Task: estimate the r²SCAN, for the best-conducting or the mean polarisation result for Tc₂ZrPa (space group Fm3̄m) (remark: above a zero of ε1 at 1.07 eV that is too damped to count).
Answer: energy ħω_pl of the lowest plasma resonance (highest-conductivity or mean polarisation) 12.75 eV

Q: What does TASK give for Rb₂TeF₇ (space group C2/c)?
A: The calculated VBM–CBM gap is 0.83 eV.

Q: What does r²SCAN+rVV10 give for MgSnP2 (space group I-42d)?
A: The maximum directional lattice thermal conductivity at 300 K from the Boltzmann transport equation with r2SCAN is 20.34 W/(m K).

Task: estimate the PBEsol result for Ca3LaGe2 (space group Pmc21).
Answer: magnetization M 0.00 Bohr magnetons per atom